Simulation summary

a-InGaZnO4 obtained at a quenching rate of 3 K ps⁻¹, O atom (neighbours Ga at 1.81 Å (which has 4 O), Ga at 1.89 Å (6 O), In at 2.22 Å (6 O); 2.7 Å from the defect) at interstitial H (charge -1; as H on metal; nearest metals Zn at 1.6 Å, Ga at 2.0 Å, Zn at 2.2 Å, Zn at 2.8 Å and Ga at 2.9 Å) / HSE06 ΔSCF on r2SCAN geometries (remark: not checked against measurements; a learned potential made the glass; usually not the lowest form at this charge; without the cell's charged background, about 0.2 eV higher per unit of positive charge) / O 1s core-level binding energy shift relative to the O average in the defect-free film: -0.26 eV
atomic O adsorbed on 4H-SiC(0001), with one H on each top Si atom, coverage 1.02 per nm² / ωB97M-V//r2SCAN+rVV10 (remark: not checked against measurements; at best metastable, as a reacted form is lower in r2SCAN+rVV10; a bond of the surface opens) / electronic adsorption energy ΔE_ads, exothermic negative: -3.28 eV / energy of adsorption from half an isolated O2 molecule: -0.60 eV
Sr2PbGe2 (space group Cmmm), r2SCAN structure, axes a < c < b / PBEsol / ρ₀λ product along a (constant mean free path approximation): 20.0 ×10⁻¹⁶ Ω m² / (ρ₀λ)_b, constant mean free path: 26.3 ×10⁻¹⁶ Ω m² / c-axis ρ₀λ figure of merit in the constant-mean-free-path approximation: 20.0 ×10⁻¹⁶ Ω m² / ρ×λ figure of merit (constant mean free path, from the isotropic average of the conductivity tensor): 21.7 ×10⁻¹⁶ Ω m²
an intermediate of the gas-phase oxidative addition Ru(dmbd)(CO)2 + CH4 → RuH(dmbd)(CH3)(CO)2, singlet, with both the old and the new bonds; dmbd: 2,3-dimethylbutadiene / PW6B95-D3(BJ)//ωB97X-D3(BJ) (remark: not checked against measurements) / H_rel (298 K, separated reactants as zero): -20.9 kJ mol⁻¹
unsupported (110) slab of rutile SnO2 (space group P42/mnm) containing 4 cation layers, εxx = εyy = -2%, clean slab / r2SCAN+rVV10 (remark: not checked against measurements) / layer-resolved ECoN averaged over both slab faces, cation layer 1 from the surface: 5.4 / layer-resolved ECoN averaged over both slab faces, cation layer 2 from the surface: 6.0
the gas-phase dissociation ZnMeBr⁺ → ZnBr⁺ + CH3 / ωB97M-V//ωB97X-D3(BJ) (remark: not checked against measurements) / dissociation energy D_0: 1.67 eV
TiAl(110) (γ phase, Al termination) with Ga on one top-plane Al site, indexing convention: 4 atoms per unit cell / r2SCAN+rVV10 on rescaled rev-vdW-DF2 geometries (remark: the same calculation in rev-vdW-DF2 missed its lab check on pure metals; the slab may have a lower magnetic state) / energy change on replacing one aluminum atom with gallium drawn from gaseous GaH3 less 3/2 H2, the removed atom going to solid aluminum: -1.83 eV / energy of the impurity at this site relative to the same kind of site 5.5 Å deep (negative means more stable here): -0.08 eV
the reaction N2H4* → NH2NH* + H* on Mo(110) precovered with 2.7 CH2CHCH2 per nm², 1.12 nm² cell / optB88-vdW//rev-vdW-DF2 (remark: not checked against measurements) / reaction energy relative to isolated adsorbed species, without coadsorbate interactions: -1.42 eV
Na/B co-substituted wurtzite ZnO with cation-site fractions of 4.17% Na and 4.17% B, 0 GPa, Zn44Na2B2O48 quasirandom supercell, single configuration, one polar domain / HSE06 (remark: not checked against measurements) / 33 component of the piezoelectric stress tensor e: 1.09 C/m² / 31 component of the piezoelectric stress tensor e: -0.52 C/m² / 15 component of the piezoelectric stress tensor e: -0.42 C/m² / thin-film piezoelectric stress constant e31,f (clamped): -1.02 C/m²
MoOBr2 adsorbed on Si-terminated hexagonal MoSi2(10-11) / rev-vdW-DF2 (remark: this method missed its lab check on binding energies) / harmonic ΔG_ads at 200 °C, 10 Pa: -2.93 eV / harmonic ΔG_ads at 300 °C, 10 Pa: -2.62 eV / harmonic ΔG_ads at 400 °C, 10 Pa: -2.32 eV
the gas-phase dissociative electron attachment e⁻ + ScCl2 → ScCl⁻ + Cl / CCSD(T)//ωB97X-D3(BJ) (remark: not checked against measurements) / thermochemical threshold Eth(0 K): 3.66 eV
palladium atom replacing molybdenum in a free-standing 2H-MoSe2 monolayer / rev-vdW-DF2 (remark: not checked against measurements) / defect formation energy at q = 0 with bulk fcc Pd and bcc Mo reservoirs: 3.94 eV